{"formula": "CH₃CH₂O on the methylcyclopentadienyl-modified Rh(111) slab (initial MeCp surface density 1.9 per nm²)", "case": "lateral cell area: 1.57 nm²", "xc": "rev-vdW-DF2", "remark": "this method missed its lab check on clean surfaces", "ΔEf (vs. CH₄(g), H₂O(g), H₂(g)) [eV]": 1.37}
{"formula": "further O atom added to Ir(211) with an existing O coverage of 9.1 atoms nm⁻²", "case": "lateral cell area: 1.09 nm²", "xc": "RPBE//rev-vdW-DF2", "remark": "the same calculation in rev-vdW-DF2 missed its lab check on clean surfaces; the layer rearranges into a higher form than its reference, and a lower one may exist; the layer has a lower arrangement that the search missed; the search may have missed a lower arrangement of the layer", "E_f (vs. H₂O(g), H₂(g)) [eV]": 1.71, "adsorption energy relative to that on the clean surface (positive = destabilized) [eV]": 1.64}